Simulation summary

| crystal | space group | system | theory | result |
|---|---|---|---|---|
| Y3Ni2CuAl3 | - | (10-10)-oriented film, ≈12-Å-thick layer, indices in the ordered crystal's lattice basis | DFT-LDA | electronic DOS in a window of about ±0.2 eV centered on the Fermi energy 0.799 states/eV per atom |
| Ca5Mg4Y | P4/mmm | - | HSE06 hybrid DFT | electronic DOS in a window of about ±0.2 eV centered on the Fermi energy 0.828 states/eV per atom |
| Fe8Zn | I4/mmm | (100) surface, 8.4 Å film | r2SCAN meta-GGA | electronic DOS in a window of about ±0.2 eV centered on the Fermi energy 0.649 states/eV per atom; spin polarization around the Fermi energy -58.43 %; largest local spin magnetic moment μ_spin 3.187 μ_B |
| Mg4PdAu2 | - | (0001) film, about 15 Å thick (on the ordered crystal's own axes), with Cd for the outermost Mg | r2SCAN meta-GGA | electronic DOS in a window of about ±0.2 eV centered on the Fermi energy 0.302 states/eV per atom |
| RbO8 | C2/m | - | DFT (PBEsol) | electronic DOS in a window of about ±0.2 eV centered on the Fermi energy 0.397 states/eV per atom |
| Zr3TaSe8 | C2/m | sheet, 1 layer | r²SCAN+D3(BJ)-ATM | electronic DOS in a window of about ±0.2 eV centered on the Fermi energy 0.308 states/eV per atom |
| YRuO4(001) surface | P21/c | 7.2 Å thick film | r2SCAN meta-GGA | electronic DOS in a window of about ±0.2 eV centered on the Fermi energy 0.392 states/eV per atom |
| NbRuCu | I4mm | (110) surface, 4.6 Å film | HSE06 hybrid DFT | electronic DOS in a window of about ±0.2 eV centered on the Fermi energy 0.605 states/eV per atom |
| Zr2ZnIn | P4/mmm | - | r²SCAN+D3(BJ) | electronic DOS in a window of about ±0.2 eV centered on the Fermi energy 0.850 states/eV per atom; mean carrier speed at the Fermi energy 2.859 10⁵ m/s |
| TaNb4CN4(110) surface | I4mm | 4.4 Å thick film | DFT (PBEsol) | electronic DOS in a window of about ±0.2 eV centered on the Fermi energy 0.562 states/eV per atom |
| TiSi(010) surface | Cmmm | 12.4 Å thick film | DFT (PBEsol) | electronic DOS in a window of about ±0.2 eV centered on the Fermi energy 0.701 states/eV per atom |
| ordered ZrIn0.5Al0.5(110) surface | P4/mmm | 6.5 Å thick film | DFT-LDA | electronic DOS in a window of about ±0.2 eV centered on the Fermi energy 0.995 states/eV per atom |
| SrPtIn | - | (001)-oriented film, thickness t ≈ 14 Å (ordered-cell indices), Cu substitution at the outermost Pt sites | r2SCAN meta-GGA | electronic DOS in a window of about ±0.2 eV centered on the Fermi energy 0.526 states/eV per atom |
| PdTeSe | P21/m | - | HSE06 hybrid DFT | electronic DOS in a window of about ±0.2 eV centered on the Fermi energy 0.363 states/eV per atom |
| CoRhAs2 | P21/m | - | r2SCAN meta-GGA | electronic DOS in a window of about ±0.2 eV centered on the Fermi energy 0.584 states/eV per atom |
| PdSnSe4 | P2/m | - | TM | electronic DOS in a window of about ±0.2 eV centered on the Fermi energy 0.147 states/eV per atom |